Calculated properties

r2SCAN gives SnSi7 (I-42m) (on the lattice of GeSi7) (remark: without LO-TO splitting) a maximum zone-center phonon frequency (no LO-TO splitting) of 544 cm^-1.
BLYP gives AlB2-type TaB2 (P6/mmm, No. 191) (remark: without LO-TO splitting) a maximum zone-center phonon frequency (no LO-TO splitting) of 735 cm^-1.
PBEsol predicts that Cs2CaCd2S4 (C2/m, No. 12) (remark: without LO-TO splitting) has a maximum zone-center phonon frequency (no LO-TO splitting) of 293 cm^-1.
SevenNet-l3i5 (machine-learned potential) predicts that Zr8Co6PdPt (P2/m) (remark: doubtful: it relaxed to a cell whose proportions differ from the given one's by over 8%; without LO-TO splitting) has a maximum zone-center phonon frequency (no LO-TO splitting) of 215 cm^-1.
rVV10 predicts that C4H12F4O2S2Sn2 (P-1, No. 2) (under 3 GPa) (remark: without LO-TO splitting) has a maximum zone-center phonon frequency (no LO-TO splitting) of 3120 cm^-1.
PBEsol gives MgZr3N4 (Pm-3m, No. 221) (remark: without LO-TO splitting) a maximum zone-center phonon frequency (no LO-TO splitting) of 528 cm^-1.
PBEsol predicts that Ti6Ge2Ta (P-62m, No. 189) (remark: without LO-TO splitting) has a maximum zone-center phonon frequency (no LO-TO splitting) of 288 cm^-1.
PET-MAD-S 1.6+D3(BJ) (machine-learned potential) predicts that W2MoS4Te2 (Cm) (remark: without LO-TO splitting) has a maximum zone-center phonon frequency (no LO-TO splitting) of 407 cm^-1.
r2SCAN predicts that MgNbOsAl (F-43m) (remark: without LO-TO splitting) has a maximum zone-center phonon frequency (no LO-TO splitting) of 369 cm^-1.
PET-OMAD-S (machine-learned potential) predicts that Cu3AgZn2Si2Se8 (C2, No. 5) (remark: without LO-TO splitting) has a maximum zone-center phonon frequency (no LO-TO splitting) of 404 cm^-1.
PET-OMat-S (machine-learned potential) gives TiFePd2 (I4/mmm, No. 139) (remark: without LO-TO splitting) a maximum zone-center phonon frequency (no LO-TO splitting) of 222 cm^-1.
PET-MAD-S 1.6+D3(BJ) (machine-learned potential) gives LaClAt2 (R3m) (remark: without LO-TO splitting) a maximum zone-center phonon frequency (no LO-TO splitting) of 264 cm^-1.
MACE-MPA-0 (machine-learned potential) gives MgHg2ZnTe4 (R3m, No. 160) (remark: without LO-TO splitting) a maximum zone-center phonon frequency (no LO-TO splitting) of 247 cm^-1.
PET-OMAD-S (machine-learned potential) gives ZnHg4STe4 (Imm2, No. 44) (remark: without LO-TO splitting) a maximum zone-center phonon frequency (no LO-TO splitting) of 226 cm^-1.
PET-OMat-S (machine-learned potential) predicts that AuSnSb (F-43m) (remark: without LO-TO splitting) has a maximum zone-center phonon frequency (no LO-TO splitting) of 90 cm^-1.
PET-OMat-S (machine-learned potential) gives PtCo4Al5 (P4/m, No. 83) (remark: without LO-TO splitting) a maximum zone-center phonon frequency (no LO-TO splitting) of 389 cm^-1.
SevenNet-0 (machine-learned potential) predicts that RuCoNi (P3m1, No. 156) (remark: without LO-TO splitting) has a maximum zone-center phonon frequency (no LO-TO splitting) of 276 cm^-1.
SevenNet-l3i5 (machine-learned potential) predicts that Tl2Ti2O7 (C2/m, No. 12) (remark: without LO-TO splitting) has a maximum zone-center phonon frequency (no LO-TO splitting) of 786 cm^-1.
PBEsol gives Ta2Mn (I4/mmm) (remark: without LO-TO splitting) a maximum zone-center phonon frequency (no LO-TO splitting) of 260 cm^-1.
PET-OMAD-S+D3(BJ) (machine-learned potential) gives Hf3ZrS5Se3 (P3m1) (remark: without LO-TO splitting) a maximum zone-center phonon frequency (no LO-TO splitting) of 332 cm^-1.
PET-OMAD-S (machine-learned potential) predicts that In5Al2N3P4 (R3m) (remark: without LO-TO splitting) has a maximum zone-center phonon frequency (no LO-TO splitting) of 534 cm^-1.
PET-OMat-S (machine-learned potential) predicts that V2Mn3Al (Cmmm, No. 65) (remark: without LO-TO splitting) has a maximum zone-center phonon frequency (no LO-TO splitting) of 402 cm^-1.
rVV10 predicts that LuRuZn4 (F-43m, No. 216) (remark: without LO-TO splitting) has a maximum zone-center phonon frequency (no LO-TO splitting) of 307 cm^-1.
PET-OMAD-S+D3(BJ) (machine-learned potential) predicts that H3Se2 (P1, No. 1) (remark: without LO-TO splitting) has a maximum zone-center phonon frequency (no LO-TO splitting) of 2184 cm^-1.
PET-MAD-S 1.6 (machine-learned potential) predicts that TaMoAuAl5 (Pmm2, No. 25) (remark: without LO-TO splitting) has a maximum zone-center phonon frequency (no LO-TO splitting) of 381 cm^-1.
PET-OMAD-S (machine-learned potential) gives TiPt3Ag2 (Cmmm, No. 65) (remark: without LO-TO splitting) a maximum zone-center phonon frequency (no LO-TO splitting) of 235 cm^-1.
PBEsol gives FeRh2Al (P4/mmm, No. 123) (remark: without LO-TO splitting) a maximum zone-center phonon frequency (no LO-TO splitting) of 351 cm^-1.
SevenNet-0 (machine-learned potential) gives Ca3SnO5 (I4/mcm, No. 140) (remark: without LO-TO splitting) a maximum zone-center phonon frequency (no LO-TO splitting) of 718 cm^-1.
PET-OMat-S (machine-learned potential) predicts that SrCaFeN2 (C2/m) (remark: not the ground state; without LO-TO splitting) has a maximum zone-center phonon frequency (no LO-TO splitting) of 642 cm^-1.
PET-OMAD-S (machine-learned potential) predicts that Sb4SSe5 (C2/m) (remark: without LO-TO splitting) has a maximum zone-center phonon frequency (no LO-TO splitting) of 206 cm^-1.
PET-OMat-S (machine-learned potential) predicts that Ca2LaPt2PdSn3 (Amm2) (remark: without LO-TO splitting) has a maximum zone-center phonon frequency (no LO-TO splitting) of 189 cm^-1.
PET-MAD-S 1.6 (machine-learned potential) gives ordered Hg0.6Zn0.4Se (Cm, No. 8) (remark: without LO-TO splitting) a maximum zone-center phonon frequency (no LO-TO splitting) of 209 cm^-1.